Calculated properties

reaction of Ga(CH$_{3}$)$_{2}$(NH$_{2}$) with NH$_{3}$ to form Ga(CH$_{3}$)(NH$_{2}$)$_{2}$ and CH$_{4}$ in the gas phase
functional: PBE0-D3(BJ)//ωB97X-D3(BJ)
reaction enthalpy at 298 K: -47.8 kJ/mol

gas-phase protolysis SiH(N(CH3)2)3 + PH3 → CH3N(CH3)SiH(PH2)N(CH3)CH3 + HN(CH3)2
functional: ωB97M-V//ωB97X-D3(BJ)
reaction enthalpy at 298 K: 57.1 kJ/mol
Gibbs energy of reaction at 100 °C and 1 bar: 44.4 kJ/mol
Gibbs energy of reaction at 200 °C and 1 bar: 40.8 kJ/mol
Gibbs energy of reaction at 300 °C and 1 bar: 37.1 kJ/mol
Gibbs energy of reaction at 400 °C and 1 bar: 33.4 kJ/mol

reaction of Mo(CH$_{2}$CHCH$_{2}$)$_{4}$ with N$_{2}$H$_{4}$ to form Mo(CH$_{2}$CHCH$_{2}$)$_{3}$(NH$_{2}$NH) and CH$_{3}$CHCH$_{2}$ in the gas phase
functional: ωB97M-V//ωB97X-D3(BJ)
remark: this method missed its lab check on transition metals' reaction enthalpies
reaction enthalpy at 298 K: -45.7 kJ/mol
Gibbs energy of reaction at 100 °C and 1 bar: -56.1 kJ/mol
Gibbs energy of reaction at 200 °C and 1 bar: -58.8 kJ/mol
Gibbs energy of reaction at 300 °C and 1 bar: -61.4 kJ/mol
Gibbs energy of reaction at 400 °C and 1 bar: -64.1 kJ/mol

reaction of PtH(CH$_{3}$)(CO)$_{2}$ with H$_{2}$ to form PtH$_{2}$(CO)$_{2}$ and CH$_{4}$ in the gas phase
functional: CCSD(T)//ωB97X-D3(BJ)
remark: the same calculation in ωB97M-V missed its lab check on transition metals' reaction enthalpies
reaction enthalpy at 298 K: -61.1 kJ/mol

TiH$_{2}$F$_{2}$ + AlH$_{3}$ → TiH$_{3}$F + AlH$_{2}$F (gas-phase ligand exchange)
functional: PW6B95-D3(BJ)//ωB97X-D3(BJ)
remark: not checked against measurements
reaction enthalpy at 298 K: 45.3 kJ/mol

the gas-phase protolysis SiH2I2 + PH3 → PH2SiH2I + HI
functional: PW6B95-D3(BJ)//ωB97X-D3(BJ)
reaction enthalpy at 298 K: 54.5 kJ/mol

the gas-phase ligand exchange NiCl2 + Zn(C2H5)2 → Ni(C2H5)Cl + Zn(C2H5)Cl
functional: PW6B95-D3(BJ)//ωB97X-D3(BJ)
remark: not checked against measurements
reaction enthalpy at 298 K: -20.9 kJ/mol

Ta(CH$_{3}$O)$_{5}$ + SiH$_{2}$Cl$_{2}$ → Ta(CH$_{3}$O)$_{4}$Cl + SiH$_{2}$ClOCH$_{3}$ (gas-phase ligand exchange)
functional: PW6B95-D3(BJ)//ωB97X-D3(BJ)
remark: not checked against measurements
reaction enthalpy at 298 K: -47.4 kJ/mol

reaction of Ga(CH$_{3}$)$_{3}$ with CH$_{3}$SH to form Ga(CH$_{3}$S)(CH$_{3}$)$_{2}$ and CH$_{4}$ in the gas phase
functional: PW6B95-D3(BJ)//ωB97X-D3(BJ)
reaction enthalpy at 298 K: -113.8 kJ/mol

the gas-phase abstraction CoH(PF3)4 + CH3 → Co(PF3)4 + CH4
functional: PBE0-D3(BJ)//ωB97X-D3(BJ)
remark: the same calculation in ωB97M-V missed its lab check on transition metals' reaction enthalpies
reaction enthalpy at 298 K: -153.6 kJ/mol

the gas-phase insertion NiCl2 + SiHCl → Ni(SiHCl2)Cl
functional: PW6B95-D3(BJ)//ωB97X-D3(BJ)
remark: the same calculation in ωB97M-V missed its lab check on transition metals' reaction enthalpies; an atom bridges the metal and another atom in the product
reaction enthalpy at 298 K: -189.0 kJ/mol

the gas-phase ligand exchange Ta(CH3)3Cl2 + AlCl3 → Ta(CH3)2Cl3 + Al(CH3)Cl2
functional: CCSD(T)//ωB97X-D3(BJ)
remark: not checked against measurements
reaction enthalpy at 298 K: -13.8 kJ/mol

the gas-phase abstraction NbI5 + SiCl3 → NbI4 + SiCl3I
functional: r2SCAN-D4//ωB97X-D3(BJ)
remark: the same calculation in ωB97M-V missed its lab check on transition metals' reaction enthalpies
reaction enthalpy at 298 K: -152.4 kJ/mol

the gas-phase protolysis WClF5 + HCl → WCl2F4 + HF
functional: PW6B95-D3(BJ)//ωB97X-D3(BJ)
remark: the same calculation in ωB97M-V missed its lab check on transition metals' reaction enthalpies
reaction enthalpy at 298 K: 28.7 kJ/mol

BCl(CH$_{3}$)$_{2}$ + Al(CH$_{3}$)$_{3}$ → B(CH$_{3}$)$_{3}$ + Al(CH$_{3}$)$_{2}$Cl (gas-phase ligand exchange)
functional: ωB97M-V//ωB97X-D3(BJ)
remark: not checked against measurements
reaction enthalpy at 298 K: -76.6 kJ/mol
Gibbs energy of reaction at 100 °C and 1 bar: -74.4 kJ/mol
Gibbs energy of reaction at 200 °C and 1 bar: -73.7 kJ/mol
Gibbs energy of reaction at 300 °C and 1 bar: -72.9 kJ/mol
Gibbs energy of reaction at 400 °C and 1 bar: -72.0 kJ/mol

the gas-phase ligand exchange SnHCl3 + AlH3 → SnH2Cl2 + AlH2Cl
functional: ωB97M-V//ωB97X-D3(BJ)
remark: not checked against measurements
reaction enthalpy at 298 K: -86.2 kJ/mol
Gibbs energy of reaction at 100 °C and 1 bar: -92.4 kJ/mol
Gibbs energy of reaction at 200 °C and 1 bar: -94.3 kJ/mol
Gibbs energy of reaction at 300 °C and 1 bar: -96.2 kJ/mol
Gibbs energy of reaction at 400 °C and 1 bar: -98.1 kJ/mol

gas-phase protolysis of the tin complex Sn(N(CH$_{3}$)$_{2}$)4 by HI to give Sn(N(CH$_{3}$)$_{2}$)3I + HN(CH$_{3}$)$_{2}$
functional: PBE0-D3(BJ)//ωB97X-D3(BJ)
reaction enthalpy at 298 K: -126.9 kJ/mol

gas-phase proton-transfer ligand exchange between MoO$_{2}$F$_{2}$ and CH$_{3}$CH(CH$_{3}$)OH forming MoO$_{2}$(CH$_{3}$CH(CH$_{3}$)O)F + HF
functional: PW6B95-D3(BJ)//ωB97X-D3(BJ)
remark: the same calculation in ωB97M-V missed its lab check on transition metals' reaction enthalpies
reaction enthalpy at 298 K: -5.5 kJ/mol

gas-phase ligand exchange between Cu(acac)2 and Al(C$_{2}$H$_{5}$)$_{3}$ to give Cu(C$_{2}$H$_{5}$)(acac) and Al(C$_{2}$H$_{5}$)$_{2}$(acac), acac: acetylacetonate
functional: PBE0-D3(BJ)//ωB97X-D3(BJ)
remark: not checked against measurements
reaction enthalpy at 298 K: -105.6 kJ/mol

MoOCl$_{4}$ + Ga(CH$_{3}$)$_{3}$ → MoO(CH$_{3}$)Cl$_{3}$ + Ga(CH$_{3}$)$_{2}$Cl (gas-phase ligand exchange)
functional: PW6B95-D3(BJ)//ωB97X-D3(BJ)
remark: not checked against measurements
reaction enthalpy at 298 K: -62.5 kJ/mol

RhF$_{6}$ + BCl$_{3}$ → RhClF$_{5}$ + BCl$_{2}$F (gas-phase ligand exchange)
functional: r2SCAN-D4//ωB97X-D3(BJ)
remark: not checked against measurements
reaction enthalpy at 298 K: -90.0 kJ/mol

the gas-phase protolysis GaH(C2H5)2 + H2 → GaH2(C2H5) + C2H6
functional: r2SCAN-D4//ωB97X-D3(BJ)
reaction enthalpy at 298 K: -28.4 kJ/mol

reaction of SiCl(CH$_{3}$)$_{2}$(OCH$_{3}$) with CH$_{3}$OH to form SiCl(CH$_{3}$)(OCH$_{3}$)$_{2}$ and CH$_{4}$ in the gas phase
functional: PBE0-D3(BJ)//ωB97X-D3(BJ)
reaction enthalpy at 298 K: -106.6 kJ/mol

gas-phase ligand exchange Cu(dmap)2 + AlH(CH3)2 → CuH(dmap) + Al(dmap)(CH3)2, dmap: 1-dimethylamino-2-propoxide
functional: r2SCAN-D4//ωB97X-D3(BJ)
remark: not checked against measurements
reaction enthalpy at 298 K: -87.2 kJ/mol

the gas-phase protolysis SnCl4 + HN(CH3)2 → Sn(N(CH3)2)Cl3 + HCl
functional: r2SCAN-D4//ωB97X-D3(BJ)
reaction enthalpy at 298 K: 62.6 kJ/mol

gas-phase abstraction Pt(MeCp)(CH3)3 + Br → Pt(cyclo[C(CH2)CHCHCHCH])(CH3)3 + HBr
functional: PBE0-D3(BJ)//ωB97X-D3(BJ)
remark: the same calculation in ωB97M-V missed its lab check on transition metals' reaction enthalpies
reaction enthalpy at 298 K: 12.4 kJ/mol

gas-phase reaction Hf(CH3O)(MeCp)2(CH3) + SiH3OSiOSiH3 → Hf(Si(CH3)(OSiH3)2)(CH3O)(MeCp)2, second reactant: a molecular model of a twofold Si, which is a silylene; surface modeled: silica
functional: PBE0-D3(BJ)//ωB97X-D3(BJ)
remark: not checked against measurements
reaction enthalpy at 298 K: -200.4 kJ/mol

gas-phase reaction Ru(dmbd)(CO)2 + Si(CH3)(OSiH3)3 → Ru(Si(OSiH3)3)(dmbd)(CH3)(CO)2, second reactant: a molecular model of a methyl; surface modeled: a low-k organosilicate; dmbd: 2,3-dimethylbutadiene
functional: ωB97M-V//ωB97X-D3(BJ)
remark: not checked against measurements; the pair has a much lower bound form, so the molecule may stay on the site instead
reaction enthalpy at 298 K: -16.1 kJ/mol
Gibbs energy of reaction at 100 °C and 1 bar: 66.0 kJ/mol
Gibbs energy of reaction at 200 °C and 1 bar: 88.0 kJ/mol
Gibbs energy of reaction at 300 °C and 1 bar: 109.7 kJ/mol
Gibbs energy of reaction at 400 °C and 1 bar: 131.1 kJ/mol

gas-phase reaction MoCl5 + SiH3OH → Mo(OSiH3)Cl4 + HCl, second reactant: a molecular model of a lone silanol, in its smallest model; surface modeled: silica
functional: r2SCAN-D4//ωB97X-D3(BJ)
remark: not checked against measurements
reaction enthalpy at 298 K: -31.7 kJ/mol

the gas-phase oxidative addition MoBr4 + HI → MoHBr4I
functional: ωB97M-V//ωB97X-D3(BJ)
remark: this method missed its lab check on transition metals' reaction enthalpies; a species has a lower, rearranged form
reaction enthalpy at 298 K: 143.8 kJ/mol
Gibbs energy of reaction at 100 °C and 1 bar: 198.4 kJ/mol
Gibbs energy of reaction at 200 °C and 1 bar: 212.9 kJ/mol
Gibbs energy of reaction at 300 °C and 1 bar: 227.2 kJ/mol
Gibbs energy of reaction at 400 °C and 1 bar: 241.4 kJ/mol

gas-phase protolysis Ni(EtCp)2 + HI → Ni(EtCp)I + EtCpH, EtCpH: 1-ethylcyclopentadiene
functional: PW6B95-D3(BJ)//ωB97X-D3(BJ)
remark: the same calculation in ωB97M-V missed its lab check on transition metals' reaction enthalpies
reaction enthalpy at 298 K: -13.3 kJ/mol

reaction of NbCl$_{5}$ with HBr to form NbBrCl$_{4}$ and HCl in the gas phase
functional: r2SCAN-D4//ωB97X-D3(BJ)
remark: the same calculation in ωB97M-V missed its lab check on transition metals' reaction enthalpies
reaction enthalpy at 298 K: 0.5 kJ/mol